DFT results

With r2SCAN+SOC, we obtain for Cd3PbSn2Se4Te2 (space group C2, #5) (remark: doubtful: it includes the strain energy of another functional's geometry) an energy of mixing from Pb2SnSe2Te and Cd2SnSe2Te in the Immm structure of 7.284 meV/atom. Calculations on CdPb3Sn2Se4Te2 (space group C2, #5) with HSE06 (remark: doubtful: the cell and its end members may not have kept one structure) yield an energy of mixing from Pb2SnSe2Te and Cd2SnSe2Te in the Immm structure of 4.075 meV/atom.